Simulation summary

At the DD-r2SCAN level, Ca on Hf's site next to interstitial Li in monoclinic HfO2 (P21/c) (in its lowest form at each charge) (remark: not checked against measurements) shows a relaxation volume at charge -1, Fermi level at the top of the valence band of 10.3 Å3, a relaxation volume in charge state -1 with the Fermi level at the conduction band minimum of 9.1 Å3, a slope of defect formation energy vs. (001) biaxial tensile strain, charge state -1, Fermi level at VBM of -180 meV/% and a dE^f/dε under [100] uniaxial tension, charge state -1, E_F = E_V of -129 meV/%.